DFT results

compound & system & theory & remark & result \\
\hline
amorphous ternary oxide containing gallium and zinc in a mole ratio of 1 to 1 & O atom (bonded to 2 Ga and 1 Zn; 3.46 Å from the defect) at interstitial H (charge -1; as a hydroxyl; nearest metals Ga at 2.4 Å, Ga at 2.5 Å, Zn at 2.5 Å, Ga at 2.7 Å and Ga at 2.9 Å) & LAK on r²SCAN geometries & such values missed their lab check; a learned potential made the glass; metals trap two of the electrons, and in HSE06 such forms are almost never as stable as charge +1; includes a lasting rearrangement of the glass & NQCC C_Q for ¹⁷O 3.83 MHz \\
a-InGaZnO$_{4}$ cooled at a rate of 3 × 10¹² K/s & O atom (bonded to 2 In, 1 Ga and 1 Zn; 2.76 Å from the defect) at interstitial H (charge -1; as H on metal; nearest metals In at 1.8 Å, Ga at 2.7 Å, Zn at 2.9 Å, Ga at 2.9 Å and In at 2.9 Å) & r2SCAN meta-GGA & such values missed their lab check; a learned potential made the glass; usually not the lowest form at this charge; includes a lasting rearrangement of the glass & NQCC C_Q for ¹⁷O -2.49 MHz; electric field gradient asymmetry parameter 0.83 \\
amorphous In-Ga-Zn oxide (In:Ga:Zn = 1:3:6) & O atom (bonded to 1 Ga and 2 Zn at 1.81 to 2.01 Å), defect-free, quenched sample 4 & HSE06 on r²SCAN geometries & such values missed their lab check; a learned potential made the glass; the sign means little, as η is near 1 & NQCC C_Q for ¹⁷O -5.06 MHz \\
amorphous indium gallium zinc oxide with an atomic ratio of In:Ga:Zn = 2:1:1 & O atom (bonded to 2 In, 1 Ga and 1 Zn; 3.51 Å from the defect) at an O vacancy (charge 0; the missing O was bonded to 3 In and 1 Zn; nearest metals Zn at 1.7 Å, In at 2.1 Å, In at 2.1 Å, In at 2.6 Å and In at 3.5 Å) & HSE06 on r²SCAN geometries & such values missed their lab check; a learned potential made the glass & NQCC C_Q for ¹⁷O 3.47 MHz \\
amorphous ternary oxide containing indium and gallium in a mole ratio of 1 to 2 & O atom (bonded to 4 Ga; 3.10 Å from the defect) at interstitial H (charge +1; as a hydroxyl; nearest metals Ga at 2.5 Å, Ga at 2.5 Å, Ga at 2.7 Å, Ga at 3.3 Å and Ga at 3.5 Å) & r2SCAN meta-GGA & such values missed their lab check; a learned potential made the glass & NQCC C_Q for ¹⁷O 2.01 MHz; electric field gradient asymmetry parameter 0.60 \\
amorphous indium gallium zinc oxide with an atomic ratio of In:Ga:Zn = 1:1:2 & O atom (bonded to 1 Ga and 2 Zn; 3.22 Å from the defect) at interstitial H (charge +1; as a hydroxyl; nearest metals Ga at 2.4 Å, Ga at 2.6 Å, In at 2.8 Å, Zn at 3.1 Å and In at 3.3 Å) & LAK on r²SCAN geometries & such values missed their lab check; a learned potential made the glass & NQCC C_Q for ¹⁷O 4.03 MHz \\
amorphous indium gallium zinc oxide with an atomic ratio of In:Ga:Zn = 3:1:2 & O atom (bonded to 1 In, 1 Ga and 1 Zn; 2.77 Å from the defect) at an O vacancy holding one H (charge +1; as H on metal; the missing O was bonded to 4 In; nearest metals In at 2.1 Å, In at 2.3 Å, In at 2.3 Å, In at 2.5 Å and Ga at 3.5 Å) & HSE06 on r²SCAN geometries & such values missed their lab check; a learned potential made the glass & NQCC C_Q for ¹⁷O 5.61 MHz \\
amorphous ternary oxide containing indium and gallium in a mole ratio of 3 to 1 & O atom (bonded to 2 In and 1 Ga; 3.89 Å from the defect) at an O vacancy holding two H (charge +2; as one H on metal and a hydroxyl; the missing O was bonded to 2 In and 2 Ga; nearest metals Ga at 2.0 Å, In at 2.2 Å, Ga at 2.2 Å, In at 2.7 Å and Ga at 3.4 Å) & r2SCAN meta-GGA & such values missed their lab check; a learned potential made the glass & NQCC C_Q for ¹⁷O 4.70 MHz; electric field gradient asymmetry parameter 0.67 \\